hybrid DFT (HSE06) predicts that an In(Nb) center (site 1 of 2) in Nb2W3Si3C8 [P3m1, no. 156] (25% In doping) has a N(E) within ~0.4 eV of EF of 0.307 states/eV per atom.
hybrid DFT (HSE06) predicts that Pd2Te (001) [I4/mmm, no. 139] (4.1 Å thin film) (remark: doubtful) has a N(E) within ~0.2 eV of EF of 0.353 states/eV per atom.
evGW0@r2SCAN predicts that ordered Si0.75Ge0.25S [C2, no. 5] has a calculated energy band gap of 1.2 eV.
TASK predicts that a neutral Ni vacancy in ZrCo3Ni3Ge6 [P31m] (39-atom cell) has a N(E) within ~0.4 eV of EF of 0.566 states/eV per atom.
MS-PBEl gives a (11-20)-oriented film of SrPdSb (film thickness ~9 Å, plane indexed on the ordered lattice) a N(E) within ~0.2 eV of EF of 0.672 states/eV per atom.
DFT (r2SCAN) gives ordered Sr0.5Ca0.5O2 (010) [C2/m, no. 12] (7.1 Å thin film) an EA of 1.2 eV.
SevenNet-0 (machine-learned potential) predicts that a neutral H(i) center in LaIrCu [C2/m, no. 12] (relative to the pure elements, supercell of 36 atoms) has an energy of formation of -0.2 eV.
SevenNet-0 (machine-learned potential) gives a neutral v(F) center in TlGaF6 [R-3, no. 148] (relative to the pure elements, supercell of 32 atoms) an energy of formation of 2.2 eV.
DFT (r2SCAN) predicts that PdW15 [R-3m] (close pair) has a N(E) within ~0.4 eV of EF of 0.495 states/eV per atom.
hybrid DFT (HSE06) gives PaCl4 (001) [I41/amd, no. 141] (11.2 Å thin film) a calculated energy band gap of 2.1 eV.
hybrid DFT (HSE06) gives an Y(La) center in LaIrAl6 [P4/mmm, no. 123] (on 1 of 4 sublattice sites) a substitution energy of 0.5 eV.
AM05 predicts that Zn substituting for Al (11-fold site) in MgPtAl5 [P4/mmm] (1 in 20) has a N(E) within ~0.4 eV of EF of 0.341 states/eV per atom.
DFT (LDA) predicts that Ru2Co2NiAl5 (11-20) [R-3m, no. 166] (8.2 Å thin film) has a N(E) within ~0.2 eV of EF of 0.726 states/eV per atom.
r2SCAN+D3(BJ) predicts that a Na(Li) center in Li2H6PtO6 [P-3, no. 147] (on 1 of 6 sublattice sites) has a cell parameter a of 5.370 angstrom, a c lattice constant of 4.439 angstrom, an average of the 6 shortest interatomic distances from the doping site of 2.228 angstrom and a relative change in mean atomic volume of 3.549 %.
PBEsol+U+SOC predicts that MgTiNb2O8 [C2, no. 5] has a calculated max. energy gap near EF of 2.790 eV and a calculated energy gap between occupied and unoccupied states of 2.790 eV.
SOGGA predicts that Ca2PtPd3Si4 [C222, no. 21] has a N(E) within ~0.4 eV of EF of 0.444 states/eV per atom.
DFT-PBEsol predicts that YTi2Ir2 [I4/mmm, no. 139] has an incompressibility of 158 GPa.
DFT-PBEsol predicts that Sc6Al2N [Fm-3m, no. 225] has a ν_VRH of 0.215, a longitudinal acoustic velocity (polycrystalline average) of 6.969 km s⁻¹, a polycrystalline shear wave velocity of 4.199 km s⁻¹ and a Debye temperature (elastic) of 519.6 K.
HSEsol predicts that Mo3S2SeTe3 [Cm] has a calculated max. energy gap near EF of 1.183 eV and a calculated energy gap between occupied and unoccupied states of 1.183 eV.
MGGAC predicts that a (001) film of Na2TiO3 (about 8 Å thick, with K for the outermost Na) has a valence band maximum below the vacuum level of 4.4 eV.
HSEsol gives TiMnCoGe [F-43m, no. 216] a calculated energy band gap of 1.2 eV.
hybrid DFT (HSE06) gives MnNiP [P4/nmm, no. 129] a N(E) within ~0.2 eV of EF of 0.256 states/eV per atom, a DOS spin polarization near EF of 74.53 % and a highest spin magnetic moment among all atomic sites of 4.095 μB.
BEEF-vdW gives a neutral Pt(Zn) center (5-fold site) in Y3Pt2Zn9 [C2/m, no. 12] (relative to the pure elements, supercell of 28 atoms) (remark: doubtful: it includes the strain energy of another functional's geometry) an energy of formation of -1.0 eV.
MACE-MPA-0 (machine-learned potential) gives ZrFeOs2B2 [Cmmm] an incompressibility of 230 GPa.
PET-OMat-S (machine-learned potential) predicts that a neutral v(In) center (site 1 of 2) in ordered Zr3In0.75Ga0.25 [P4/mmm, no. 123] (relative to the pure elements, supercell of 32 atoms) has an energy of formation of 3.3 eV.
HSE12 gives the (100) surface of SrLaGaO4 [I4mm] (5.8 Å film) an EA of 1.4 eV.
r2SCAN+D3(BJ) gives a S(O) center (site 1 of 2) in MgAl2TiO6 [R3, no. 146] (on 1 of 24 sublattice sites) (remark: doubtful: the cell isn't fully relaxed) a substitution energy of 5.5 eV.
DFT (LDA) predicts that Li2In2SiS6 [Cc] has a calculated max. energy gap near EF of 1.995 eV and a calculated energy gap between occupied and unoccupied states of 1.995 eV. Experimentally, Li2In2SiS6 (Cc) has a band gap of 3.61 eV.
DFT (r2SCAN) gives TiTa2Si5Ge [C2, no. 5] a mean atomic volume of 15 Å^3/atom.
PBEsol0 gives NbGa5Se9 [P1, no. 1] (distant dopant pair) (remark: doubtful: it includes the strain energy of another functional's geometry) a pair association energy (negative favors association) of -0.047 eV.
DFT (r2SCAN) gives CaSc4Zn5 (101) [P4/mmm, no. 123] (9.9 Å thin film) a N(E) within ~0.2 eV of EF of 0.916 states/eV per atom.
DFT-PBEsol gives RuFeIrSi [F-43m, no. 216] a N(E) within ~0.4 eV of EF of 0.763 states/eV per atom, a DOS spin polarization near EF of -46.62 % and a highest spin magnetic moment among all atomic sites of 3.005 μB.